Computed values

crystal, case, method, remark, "Rh 3d5/2 binding energy (referenced to the Fermi level, calibrated to one measured line) [eV]", rhodium 3d5/2 core-electron binding energy shift (ΔCEBE) from the same level in the substrate [eV]
clean (111) surface of rhodium, "surface Rh atom (bonded to 9 Rh, and to C and Co of the adsorbate; 0.2 Å above the adsorbate-free surface's top heavy atom; one of 2 alike) beside reacted dicobalt hexacarbonyl tert-butylacetylene (split into C10H10Co2O4 (on Rh) and 2 × CO (on Rh)), surface concentration Γ = 1.01 nm⁻²", PBEsol ΔSCF on r2SCAN+rVV10 geometries, "its lab check passed, but had no case like this; other products may be lower", 306.93, -0.29